{"formula": "Al diffusion along the coincidence interface of Ru(0001) with Si-terminated 3C-SiC(111)", "case": "matched at 4:3 surface cells, rotated by 30°, SiC strained by 1.4% and 1.4%", "xc": "DFT-r2SCAN", "remark": "this method missed its lab check; an idealized interface", "Em of the Al–vacancy complex on Ru sites, ∥ [2-1-10] [eV]": 1.91, "Em of the Al–vacancy complex on Ru sites, ∥ [01-10] [eV]": 1.91}
{"formula": "Al diffusion along the (10-13)[1-210] symmetric tilt grain boundary in hcp Ru", "xc": "RPBE", "remark": "the same calculation in r2SCAN missed its lab check", "Em of the Al–vacancy complex on Ru sites, ∥ [1-210] [eV]": 1.09, "Em of the Al–vacancy complex on Ru sites, ∥ [30-3-2] [eV]": 2.61}